First-principles data

Ag12FeIn3 in P4/mmm by HSE06 => theoretical band gap 0.00 eV
AgB2Br8Ni in P-3m1 by PBEsol => theoretical band gap 0.00 eV
La3NiRh2Sn3 in P-62m by MACE-MPA-0 (machine-learned potential) => formation energy -0.83 eV per atom
ScPtCuGa in F-43m by HSE06 => density of states within about 0.2 eV of the Fermi level 0.383 states/eV per atom, mean Fermi velocity 6.953 10⁵ m/s
Pb5Se7SnZn in R3m, [0001] axis strained by +2%, remaining dimensions unchanged by GFN1-xTB (tight binding) (remark: doubtful: the cells may differ in a second way, such as a distortion that only some of them made, so their differences needn't come from the stated change) => energy relative to the unstrained cell 10.76 meV/atom, uniaxial stress, positive in tension 1.959 GPa
Ba2H2S in I4/mmm by HSE06 => volume 22.7 Å³ per atom
BaAl2ZrO6 in P21/c, +1.2% biaxial strain in the (001) plane by r2SCAN (remark: doubtful) => mean electron effective mass 0.51 electron masses
AlFeGa in I4mm, at a pressure of 6 GPa by HSE06 => theoretical band gap 0.98 eV